DFT results

formula, symmetry, functional, result
CsNaHgCl4, P21/m, r2SCAN+rVV10, Hg–Cl nearest-neighbor distance 2.42 Å; Na–Cl nearest-neighbor distance 2.73 Å; Cs–Cl nearest-neighbor distance 3.43 Å
YAgIn2, No. 123, r2SCAN, Ag–In nearest-neighbor distance 3.20 Å; Y–In nearest-neighbor distance 3.20 Å
Rb4UNp3S8, No. 166, r2SCAN+rVV10, U–S nearest-neighbor distance 2.82 Å; Np–S nearest-neighbor distance 2.84 Å; Rb–S nearest-neighbor distance 3.32 Å
LaZrIr, No. 129, r2SCAN, Zr–Ir nearest-neighbor distance 2.71 Å; La–Ir nearest-neighbor distance 2.84 Å
ordered Sr2MgW0.8Mo0.2O6, No. 2, r2SCAN, Mo–O nearest-neighbor distance 1.91 Å; W–O nearest-neighbor distance 1.92 Å; Mg–O nearest-neighbor distance 2.06 Å; Sr–O nearest-neighbor distance 2.58 Å
K2SnSbH, P21/m, r2SCAN+rVV10, Sn–H nearest-neighbor distance 1.84 Å; K–H nearest-neighbor distance 2.68 Å; Sn–Sb nearest-neighbor distance 2.89 Å
Y4BCl6, No. 55, r2SCAN+rVV10, Y–B nearest-neighbor distance 2.52 Å; Y–Cl nearest-neighbor distance 2.73 Å
Ac2N2Se, No. 15, r2SCAN, shortest N–N bond length 1.41 Å; Ac–N nearest-neighbor distance 2.38 Å; Ac–Se nearest-neighbor distance 3.20 Å
Sr2NiTiO6, Fm-3m, r2SCAN+U, Ni–O nearest-neighbor distance 1.88 Å; Ti–O nearest-neighbor distance 1.95 Å; Sr–O nearest-neighbor distance 2.70 Å
FrRbSO4, No. 156, r2SCAN, S–O nearest-neighbor distance 1.47 Å; Rb–O nearest-neighbor distance 2.79 Å; Fr–O nearest-neighbor distance 3.01 Å
Ba2Mg2Pd, No. 15, r2SCAN, Mg–Pd nearest-neighbor distance 2.68 Å; Ba–Pd nearest-neighbor distance 3.26 Å
Sr2C3, No. 43, r2SCAN, shortest C–C bond length 1.33 Å; Sr–C nearest-neighbor distance 2.69 Å
ordered Cu4Se1.5S1.5, No. 166, r2SCAN, Cu–S nearest-neighbor distance 2.22 Å; Cu–Se nearest-neighbor distance 2.45 Å
Li2MgGeSe4, No. 31, r2SCAN, Ge–Se nearest-neighbor distance 2.36 Å; Li–Se nearest-neighbor distance 2.51 Å; Mg–Se nearest-neighbor distance 2.56 Å
In2S3, No. 70, r2SCAN, In–S nearest-neighbor distance 2.57 Å
Sr3PtAu3, No. 12, r2SCAN, Pt–Au nearest-neighbor distance 2.70 Å; shortest Au–Au bond length 2.71 Å; Sr–Pt nearest-neighbor distance 3.10 Å; Sr–Au nearest-neighbor distance 3.21 Å